DFT results

PBE predicts that Zn2SnO4 (Fd-3m) (on the lattice of Cd2SnO4) has a C11 of 20.75 GPa, a C12 of 71.56 GPa and a C44 of 63.25 GPa.
PET-OMat-S (machine-learned potential) gives AgZrS2 (R3m) (remark: doubtful: the cell is unstable against strain in DFT) a C11 of 113.4 GPa, a C12 of 54.52 GPa, a C13 of 57.83 GPa, a C33 of 101.7 GPa and a C44 of -41.65 GPa.
PET-OMat-S (machine-learned potential) predicts that LiInAuSn (#216) has a C11 of 45.87 GPa, a C12 of 50.76 GPa and a C44 of 3.82 GPa.
SevenNet-l3i5 (machine-learned potential) predicts that BaCaTi2O6 (#99) has a C11 of 256.7 GPa, a C12 of 112.7 GPa, a C13 of 72.46 GPa, a C33 of 61.04 GPa and a C44 of -929.0 GPa.